Calculated properties

non-crystalline Ga2O3, O atom (neighbours Ga at 1.86 Å (which has 4 O), Ga at 1.92 Å (5 O), Ga at 1.98 Å (6 O)), quenched structure 8, no defects by HSE06 ΔSCF on r2SCAN geometries (remark: not checked against measurements; a learned potential made the glass) -> core-level O 1s binding-energy shift (relative to its element's mean in the defect-free film) -0.90 eV
non-crystalline In–Ga–Zn oxide with [In]:[Ga]:[Zn] = 1:4:1, O atom (neighbours Ga at 1.85 Å (which has 4 O), Zn at 1.98 Å (4 O), In at 2.11 Å (6 O); 2.54 Å from the defect) at an O vacancy holding one H (charge +1; as H on metal; the missing O was bonded to 2 Ga and 1 Zn; nearest metals Ga at 1.9 Å, Ga at 1.9 Å, Zn at 2.3 Å, Zn at 3.6 Å and Zn at 3.7 Å) by LAK ΔSCF on r2SCAN geometries (remark: not checked against measurements; a learned potential made the glass; without the cell's charged background, about 0.2 eV higher per unit of positive charge) -> core-level O 1s binding-energy shift (relative to its element's mean in the defect-free film) -0.30 eV
Ir(111) surface with a 1/4 ML (2×2) oxygen overlayer in fcc hollow sites, O atom (in C3CoNO4; bonded to C; O-C 1.13 Å) of reacted Co(CO)3(NO) (split into C2CoNO3 (on Ir) and CO (on Ir and O)), adsorbed at an areal density of 0.98/nm² by RPBE ΔSCF on r2SCAN+rVV10 geometries (remark: not checked against measurements; other products may be lower; a charge-transfer final state, so the main line may lie higher) -> core-level O 1s binding-energy shift (relative to O bonded to C in gaseous Co(CO)3(NO), after adding the adsorbate-free surface's work function) -1.65 eV
In-Ga-O in the amorphous phase (In:Ga at. ratio 2:1), O atom (neighbours Ga at 1.86 Å (which has 4 O), In at 2.12 Å (6 O), In at 2.14 Å (5 O); 2.58 Å from the defect) at interstitial H (charge -1; as H on metal; nearest metals In at 1.8 Å, In at 1.8 Å, Ga at 3.0 Å, Ga at 3.1 Å and In at 3.3 Å) by LAK ΔSCF on r2SCAN geometries (remark: not checked against measurements; a learned potential made the glass; usually not the lowest form at this charge; without the cell's charged background, about 0.2 eV higher per unit of positive charge) -> core-level O 1s binding-energy shift (relative to its element's mean in the defect-free film) -0.69 eV
a-HfO2/a-In3GaZn2O8 stack, O atom (bonded to 4 Hf at 2.07 to 2.78 Å; 4.7 Å from the defect's centre; 4.0 Å into the amorphous HfO2 from the interface) at an O vacancy (charge +2; 0.4 Å into the amorphous HfO2 from the interface) in a stack by HSE06 ΔSCF (remark: atoms' shifts narrowly missed their lab check; one small model of the interface; includes a wider rearrangement of the stack; atoms move off their sites) -> core-level O 1s binding-energy shift (relative to the mean line inside the amorphous HfO2 without the defect) 0.46 eV
hydroxyl-terminated α-Al2O3(0001) at a bridging OH coverage of 15.3 nm⁻², O atom (in CH3AlClO3; bonded to H and O; accepting an H bond from O, donating an H bond to Cl) of the adsorbed product of the step O-AlMeCl* + O3 → O-AlCl(CH2-OOOH)* (earlier: AlMe2Cl monomer binds at O-H and loses Me as CH4), adsorbed at an areal density of 0.73/nm² by r2SCAN ΔSCF on r2SCAN+rVV10 geometries (remark: not checked against measurements; the product may have lower forms; less sure, as electrons probably drifted into a level that the hole pulls down) -> core-level O 1s binding-energy shift (relative to O bonded to O in gaseous O3) -4.56 eV, final-state (screening) part of the O 1s shift (relative to O bonded to O in gaseous O3) -1.87 eV
MgO(111) (hydroxylated, bridging OH: 13.1 nm⁻²), O atom (in C5H7O2, which has no bond to the surface; bonded to C; accepting 2 H bonds from O; one of 2 alike) of reacted acetylacetone (enol) (split into C5H7O2 (with no bond to the surface) and H (on O)), adsorbed at an areal density of 1.09/nm² by PBEsol ΔSCF on r2SCAN+rVV10 geometries (remark: not checked against measurements; other products may be lower) -> core-level O 1s binding-energy shift (relative to O bonded to C in gaseous Hacac) -2.76 eV
hydroxylated (0001) surface of wurtzite ZnO with 5.6 bridging OH groups per nm², O atom (in C4H10AlO; bonded to C and Al, and to Zn of the surface) of the adsorbed product of the step O-H* + AlMe2(OiPr) → O-AlMe(OiPr)* + CH4, adsorbed at an areal density of 0.92/nm² by r2SCAN ΔSCF on r2SCAN+rVV10 geometries (remark: not checked against measurements; the slab has an unscreened polarization field; the product may have lower forms) -> core-level O 1s binding-energy shift (relative to O bonded to C and Al in gaseous AlMe2(OiPr)) -2.03 eV, initial-state part of the O 1s shift (relative to O bonded to C and Al in gaseous AlMe2(OiPr)) -0.55 eV, final-state (screening) part of the O 1s shift (relative to O bonded to C and Al in gaseous AlMe2(OiPr)) -1.48 eV
HfO2 on (001)-oriented Si, O atom (bonded to 1 Si at 1.63 Å and 1 Hf at 2.08 Å with an angle of 131°; 2.0 Å from the defect's centre; 0.9 Å into the amorphous HfO2 from the interface) at a Si vacancy (charge 0; 0.4 Å into the Si from the interface) in a stack by HSE06 ΔSCF (remark: atoms' shifts narrowly missed their lab check; one small model of the interface) -> core-level O 1s binding-energy shift (relative to the mean line inside the amorphous HfO2 without the defect) -0.27 eV
m-HfO2, Ag incorporated on the Hf sublattice, charge +1, atom: O with 3 Hf at 2.06 to 2.12 Å, 2.8 Å from the defect by PBEsol ΔSCF on r2SCAN geometries (remark: such values missed their lab check) -> core-level O 1s binding-energy shift (relative to the same site in the perfect crystal) -0.50 eV, core-level O 1s binding-energy shift (relative to the mean over O's sites in the perfect crystal) -0.26 eV
non-crystalline In–Ga–Zn oxide with [In]:[Ga]:[Zn] = 1:2:1, O atom (of a hydroxyl; neighbours Ga at 1.87 Å (which has 4 O), Zn at 2.10 Å (5 O); H at 0.985 Å; 0.98 Å from the defect) at interstitial H (charge +1; as a hydroxyl; nearest metals Ga at 2.4 Å, Ga at 2.8 Å, Ga at 2.8 Å, Zn at 2.8 Å and Ga at 2.9 Å) by r2SCAN ΔSCF (remark: a learned potential made the glass; includes a lasting rearrangement of the glass; without the cell's charged background, about 0.2 eV higher per unit of positive charge) -> core-level O 1s binding-energy shift (relative to its element's mean in the defect-free film) 1.18 eV
HfO2 (amorphous) on MoS2 (monolayer), O atom (bonded to 3 Hf at 2.02 to 2.21 Å; 2.2 Å from the defect's centre; 4.1 Å into the amorphous HfO2 from the interface) at an O vacancy (charge +2; 3.1 Å into the amorphous HfO2 from the interface) in a stack by HSE06 ΔSCF on HSE06+D3(BJ) geometries (remark: atoms' shifts narrowly missed their lab check; one small model of the interface) -> core-level O 1s binding-energy shift (relative to the same atom without the defect) 0.91 eV